Calculated properties

With DFT (r2SCAN), we obtain for tetragonal KBaFe2O6 (P4/mmm) a largest atomic moment of 3.04 μB, a magnetisation of 0.80 T, a size of the spin polarisation at Fermi level of 43 % and a lead of parallel spins over the best other order of 76.9 meV per magnetic atom.
Calculations on cubic Gd4Mg5Ag7 (P-43m) with DFT-PBE yield a density of 6.99 g/cm³, an energy above competing phases of 19 meV/atom, a cohesive energy of 2.76 eV/atom and a states at Fermi level of 0.84 per eV per atom.
Calculations on the (100) face of orthorhombic MgRuSi (Pnma) with DFT (r2SCAN) yield a surface energy of 1.71 J/m².
Calculations on monoclinic LiSbS2 (C2/c) with DD-r2SCANH with spin-orbit coupling yield an excess of the least direct gap over the band gap by DD-r2SCANH of 0.03 eV.
With PBE0, we obtain for tetragonal KCN (I4mm) a calculated band gap of 7.22 eV.
With r2SCAN+rVV10, we obtain for tetragonal ThAsTe (P4/nmm) a density of 8.81 g/cm³, an energy above competing phases of 12 meV/atom, a cohesive energy of 5.37 eV/atom and a states at Fermi level of 0.21 per eV per atom.
With DFT-PBE, we obtain for hexagonal RbCrBr3 (P63/mmc) a volume of 31.7 Å³ per atom.
Calculations on tetragonal AgBe2BSe4 (I-42m) with HSEsol yield a calculated least direct gap of 3.19 eV, a density of 5.31 g/cm³ and an energy above competing phases of 39 meV/atom.